Simulation summary

formula & symmetry & theory & remark & result \\
\hline
PtI3Cl & Cc & r²SCAN+rVV10 & - & formation energy -0.23 eV per atom \\
W4MnB5 & Cmcm & DFT-r2SCAN & the magnetic order is undecided & largest atomic moment 2.33 μB; magnetisation 0.27 T; size of the spin polarisation at Fermi level 6 %; lead of parallel spins over the best other order 0.0 meV per magnetic atom \\
tetragonal BaCu$_6$PSi & P4mm, No. 99 & r²SCAN+rVV10 & - & formation energy -0.25 eV per atom \\
matlockite-type CaFI & - & DFT-HSE06 & - & computed band gap 5.22 eV \\
orthorhombic Ag$_4$Cr$_3$K$_2$O$_{12}$ & Cmcm, No. 63 & r²SCAN+U & - & net magnetic moment 0.00 μB per atom \\
CsRbCuP & Amm2 & DFT-PBE & - & net magnetic moment 0.00 μB per atom \\
hexagonal BaCa$_3$Se$_4$ & P-6m2, No. 187 & DFT-r2SCAN & - & density 4.17 g/cm³; energy above competing phases 76 meV/atom; cohesive energy 4.56 eV/atom \\
trigonal Cd$_2$CsLuTe$_4$ & P3m1, No. 156 & DFT-HSE06 & - & computed band gap 2.06 eV \\
Sr2CrOsO6 & R-3 & DFT-HSE06 & - & formation energy -2.25 eV per atom \\
cubic Co$_4$MgMn & F-43m, No. 216 & DFT-r2SCAN & - & largest atomic moment 3.81 μB; magnetisation 1.64 T; size of the spin polarisation at Fermi level 58 %; lead of parallel spins over the best other order 155 meV per magnetic atom \\
monoclinic CsORb & P2$_1$/c, No. 14 & DFT-HSE06 & - & computed least direct gap 2.96 eV \\
HfTi2 & P6/mmm & DFT-r2SCAN & - & cohesive energy 5.25 eV/atom \\
orthorhombic BrMg$_8$RbSe$_8$ & Pmc2$_1$, No. 26 & DFT-r2SCAN & - & computed band gap 3.36 eV \\
NiCoMn2Te4 & P1 & DFT-r2SCAN & - & formation energy -0.27 eV per atom \\
monoclinic F$_4$HNa$_2$ & P2/m, No. 10 & r²SCAN+rVV10 & the magnetic order is undecided & largest atomic moment 0.48 μB; magnetisation 0.13 T; lead of parallel spins over the best other order 0.0 meV per magnetic atom \\
rhombohedral V$_4$C$_3$H$_2$ & R-3m, No. 166 & DFT-r2SCAN & - & net magnetic moment 0.00 μB per atom \\
hexagonal B$_6$W & P6$_3$/mmc, No. 194 & DFT-PBE & - & formation energy -0.06 eV per atom \\
Ti6CoRh & Pm-3 & DFT-PBE & - & density 6.06 g/cm³; energy above competing phases 67 meV/atom; cohesive energy 5.58 eV/atom; states at Fermi level 1.58 per eV per atom \\
GdPt2HgIn6 & I4/mmm & DFT-r2SCAN & - & shear modulus 39 GPa; Young's modulus 100 GPa \\
rhombohedral AsCl$_6$ & R-3m, No. 166 & r²SCAN+D4 & - & formation energy -0.52 eV per atom \\
triclinic Cl$_6$MoNb & P1, No. 1 & r²SCAN+U+rVV10 & - & computed band gap 0.68 eV \\
orthorhombic AgRbS & Pnma, No. 62 & r²SCAN+rVV10 & - & volume 34.0 Å³ per atom \\
tetragonal Fe$_5$Li$_3$S$_8$ & P-4, No. 81 & DFT-r2SCAN & - & net magnetic moment 0.19 μB per atom \\
NaSCN & R3m & DFT-r2SCAN & - & net magnetic moment 0.00 μB per atom \\